DFT results

We ran r2SCAN, harmonic on ScPdAg2 [I4/mmm] and found that its lowest optical phonon frequency ω<sub>opt</sub>(Γ) in r2SCAN (< 0 if imaginary) is 99 cm⁻¹, its frequency of the top phonon branch at Γ at the r2SCAN level, ignoring LO-TO splitting is 216 cm⁻¹, its softest cell-doubling zone-boundary phonon in r2SCAN (imaginary frequencies given as negative) is 69 cm⁻¹, its frequency of the leading phonon instability in r²SCAN (negative, 0 if no mode is unstable) is 0 cm⁻¹, its highest frequency in the r²SCAN phonon dispersion is 227 cm⁻¹ and its r²SCAN mean phonon frequency is 137 cm⁻¹. We ran r2SCAN on K<sub>2</sub>Sc<sub>3</sub>Te<sub>6</sub> [C2/m] and found that its formation energy from the elements is -1.39 eV atom⁻¹. We ran r2SCAN on a neutral O vacancy in Cu3Co9O16 [C222] and found that its total magnetic moment difference (cell with one vacancy minus perfect cell) is 0.01 μB. We ran r2SCANh on CuGeAsSe [R3m] and found that its ρ is 5.58 g/cc and its decomposition energy (negative if stable) is -10 meV per atom. We ran r2SCAN+U on Ca<sub>15</sub>Cu<sub>16</sub>FeO<sub>32</sub> [I4/mmm] and found that its shear modulus G is 63 GPa and its Young's modulus is 165 GPa. When LuZr<sub>2</sub>N<sub>3</sub> [P-3m1] is calculated with r2SCAN, the shear modulus G is 164 GPa and the Young's modulus is 400 GPa. When CsSH [P2<sub>1</sub>/m] is calculated with r2SCAN+rVV10, the volume is 29.7 A^3/atom. When CaLu<sub>2</sub>O<sub>4</sub> [Pnma] is calculated with HSE06, the calculated E<sub>g</sub> is 5.35 eV. When the (010) surface plane of YPd<sub>8</sub>Au<sub>2</sub> [C2/m] is calculated with r2SCAN, the E<sub>surf</sub> is 1.52 J/m2. We ran r2SCAN on Mg2ZnN2 [I4/mmm] and found that its shear modulus G is 63 GPa and its Young's modulus is 162 GPa. When the (111) surface of CuPd5Se8 [F-43m] (another cut) is calculated with r2SCAN, the E<sub>surf</sub> is 0.54 J/m2. When V2Sb [I4/mmm] is calculated with r2SCAN, the volume is 18.2 A^3/atom. When Ba<sub>4</sub>Sc<sub>3</sub>O<sub>10</sub> [I4/mmm] is calculated with r2SCAN, the elongation of the crystal's equilibrium form is 1, the flatness of the Wulff polyhedron is 1.32, the Wulff-averaged surface energy is 0.648 J/m2, the formation energy of a 5 nm nanoparticle is -2.945 eV atom⁻¹ and the Wulff crystal sphericity is 0.89. When the (001) surface plane of Hg<sub>3</sub>BeTe<sub>4</sub> [I-42m] is calculated with r2SCAN+rVV10 (remark: about 0.5 eV more on a face of like energy), the EA (semi-local DFT) is 4.24 eV and the semilocal IP is 4.82 eV. We ran r2SCAN on Cu<sub>3</sub>Cd<sub>2</sub>O<sub>5</sub> [Cmmm] and found that its largest site-resolved magnetic moment is 0.51 μB, its J<sub>s</sub> is 0.00 T and its magnetic energy difference ΔE = E<sub>other</sub> − E<sub>FM</sub> (lowest-energy other order) is -84 meV per magnetic atom. We ran r2SCAN on a neutral Ca vacancy in Ca2Pt2Si [Fdd2] (Ca-rich) and found that its energy of formation is 2.24 eV. When Sm<sub>2</sub>BiO<sub>2</sub> [I4/mmm] is calculated with r2SCAN+rVV10, the K<sub>0</sub> is 76 GPa. We ran r2SCAN+rVV10 on SrBi<sub>2</sub>O<sub>4</sub> [C2/m] and found that its ρ is 7.61 g/cc, its decomposition energy (negative if stable) is -24 meV per atom and its cohesive energy of the solid is 4.54 eV atom⁻¹. When SrBi2O4 (C2/m) is measured, the density is 7.392 g/cm³ (from XRD lattice parameters). We ran r2SCAN on HoAl3 [Pm-3m] and found that its K<sub>0</sub> is 86 GPa. When ThNiCu [Pmma] is calculated with r2SCAN, the formation energy from the elements is -0.30 eV atom⁻¹. We ran r2SCAN on the (105) surface plane of BaPd<sub>2</sub>Sb<sub>2</sub> [I4/mmm] and found that its E<sub>surf</sub> is 0.59 J/m2. When Pr3GaO6 [Cmc21] is calculated with r2SCAN+rVV10, the K<sub>0</sub> is 137 GPa. When the (001) surface plane of Sm<sub>2</sub>CoC [Immm] is calculated with r2SCAN, the E<sub>surf</sub> is 0.69 J/m2. When Sc2Rh6B [Fm-3m] is calculated with r2SCAN+rVV10, the magnetic moment per atom is 0.00 μ_B/atom. We ran r2SCAN on the (041) surface plane of Na<sub>3</sub>Au<sub>2</sub>Bi<sub>3</sub> [Cmcm] and found that its E<sub>surf</sub> is 0.35 J/m2. When Pt<sub>2</sub>CuAl [P4/mmm] is calculated with r2SCAN with the RPA's correction, the average E<sub>f</sub> of a set of vacancies after RPA correction is 1.44 eV. We ran r2SCAN on In28Ga3O45(BO3) [P1] (no spin) and found that its volume is 12.7 A^3/atom. We ran r2SCAN+rVV10 on CdPdTeO<sub>6</sub> [P-31c] and found that its formation energy from the elements is -1.05 eV atom⁻¹. We ran optB86b-vdW on TiW<sub>2</sub>O<sub>8</sub> [P-3m1] and found that its magnetic moment per atom is 0.00 μ_B/atom. We ran r2SCAN on the (001) surface plane of Ba<sub>8</sub>Sr<sub>8</sub>ZrTi<sub>15</sub>O<sub>48</sub> [I4mm] (remark: may be polar) and found that its E<sub>surf</sub> is 1.23 J/m2. We ran DD-RSH-CAM with spin-orbit coupling on ZnAl<sub>2</sub>GeN<sub>4</sub> [Pmn2<sub>1</sub>] and found that its calculated bandgap difference (lowest direct − fundamental, DD-RSH-CAM) is 0.00 eV. When Pt<sub>2</sub>NiSn [I4/mmm] is calculated with LDA, the K<sub>0</sub> is 233 GPa.